Simulation summary

Co3Pt5 (Cmmm) was studied in r2SCAN, where its cell volume per atom equals 14.0 Å³ per atom.
The (10-12) surface of Ti4SiN3 (P63/mmc) was studied in PBEsol, where its surface energy γ equals 2.07 J m-2.
chalcopyrite magnesium silicon arsenide (103) (I-42d) was studied in r2SCAN, where its surface energy γ equals 0.86 J m-2.
MoSi2-type OsAl2 (temperature: 300) was studied in r2SCAN, where its r2SCAN-BTE phonon thermal conductivity at 300 K, maximised over all directions equals 23.35 W/mK, its κ_L (avg., isotopically pure, 300 K, r2SCAN-BTE) equals 23.53 W/mK, its four-phonon scattering fraction for heat-carrying modes at 300 K from the Boltzmann transport equation with r2SCAN equals 3.0 %, its Λ_50 at 300 K (phonon BTE, r2SCAN) equals 67.2 nm, its phononic thermal conductivity κ_ph parallel to the crystallographic a axis at 300 K from the BTE at the r2SCAN level equals 23.35 W/mK and its κ_L along b at 300 K (r2SCAN, phonon BTE) equals 23.35 W/mK.
Within HSE06, AlGeS (R-3m) is found to have a calculated electronic band gap of 0.95 eV.
olivine-type CaMnGeO4 was studied in r2SCAN+U, where its mass density equals 4.08 g/cm^3 and its signed distance to the hull of all other phases (positive above) equals -16 meV per atom.
Ca4AsBr5 (Cmmm) was studied in r2SCAN, where its net magnetic moment μ equals 0.00 μB/atom.
Within r2SCAN+U+rVV10, Ho2V2O7 (Fd-3m) (remark: 4f moments left out) is found to have a net magnetic moment μ of 0.18 μB/atom.
Fe2IrSi (F-43m) was studied in r2SCAN, where its max. atomic moment equals 3.02 μ_B, its volume magnetization μ_0M equals 1.23 T, its modulus of the electron spin polarization P(E_F) equals 2 % and its min(E_non-FM) − E_FM equals 173 meV per magnetic atom.
orthorhombic CsCaI3 (Pnma) was studied in r2SCAN, where its G equals 7 GPa and its E-modulus equals 17 GPa.
Within r2SCAN, In2Nb3S6 (P-62m) (remark: the magnetic order is undecided) is found to have a net magnetic moment μ of 0.05 μB/atom.
Mg4Rh3Ag (R-3m) was studied in r2SCAN, where its relative mass loss Δm/m_0 for the first Mg removal step equals 1.9 %.
ZnNi4O8 (R-3m) was studied in G0W0 from HSE06, where its smallest direct QP gap between same-spin bands from one-shot GW on HSE06 equals 1.65 eV, its spin splitting of the conduction band edge (HSE06+G0W0) equals 0.00 eV, its bandgap from single-shot GW on top of HSE06 equals 1.64 eV and its energy separation between spin-up and spin-down valence band maxima from one-shot GW on HSE06 equals 0.00 eV.
Ba2CoO4 (P2_1/c) was studied in r2SCAN+U, where its calculated minimum direct band gap equals 1.81 eV.
Within r2SCAN, RbSrI3 (Cmcm) is found to have a mass density of 3.99 g/cm^3, a signed distance to the hull of all other phases (positive above) of -7 meV per atom and a crystal binding energy relative to isolated atoms of 3.15 eV per atom.
petedunnite (CaZnSi2O6) was studied in DD-RSH-CAM with spin-orbit coupling, where its calculated DD-RSH-CAM direct–fundamental gap difference E_g,dir − E_g equals 0.23 eV.
Within r2SCAN+rVV10, (C4H6O4)(CH4ON2) (P-1) is found to have a net magnetic moment μ of 0.00 μB/atom.
Hf2Ge (I4/mcm) was studied in r2SCAN, where its G equals 102 GPa and its E-modulus equals 247 GPa.
BeCdGe2As4 (I-4) was studied in DD-RSH-CAM with spin-orbit coupling, where its calculated electronic band gap equals 0.90 eV.
Sr3SiO5 (strontium oxyorthosilicate) (I4/mcm) was studied in HSE06, where its calculated electronic band gap equals 5.56 eV.
Fe3Pb2 (R-3m) was studied in r2SCAN, where its max. atomic moment equals 2.77 μ_B, its volume magnetization μ_0M equals 1.02 T, its modulus of the electron spin polarization P(E_F) equals 41 % and its min(E_non-FM) − E_FM equals 36 meV per magnetic atom.
KBaBr3 (R-3) was studied in r2SCAN, where its net magnetic moment μ equals 0.00 μB/atom.
Within r2SCAN, Fe2CoB2 (301) (P4/mbm) is found to have a workfunction of 4.89 eV.
infinite-layer SrCuO2 (112) was studied in r2SCAN, where its surface energy γ equals 1.02 J m-2.
YCoNi (011) (Imma) was studied in r2SCAN, where its workfunction equals 2.93 eV.
KCu2VS4 (Ama2) was studied in r2SCAN, where its formation energy per atom equals -0.97 eV per atom.
Within HSE06, Li2BeSiO4 (lithium beryllium silicate) (Pc) is found to have a calculated electronic band gap of 8.04 eV.
NaSr4B3N6 (Im-3m) was studied in HSE06, where its calculated electronic band gap equals 3.11 eV.
KAg4F5 (I4/m) was studied in r2SCAN+rVV10, where its net magnetic moment μ equals 0.00 μB/atom.
ScRuGe (P-62m) was studied in r2SCAN, where its formation energy per atom equals -0.85 eV per atom.
Cu3SiO4 (I-42m) was studied in DFT (r2SCAN), where its starting DFT (r2SCAN) gap for G0W0 equals 0.11 eV.
Within r2SCAN+rVV10, pyrite-type zinc diselenide is found to have a formation energy per atom of -0.45 eV per atom.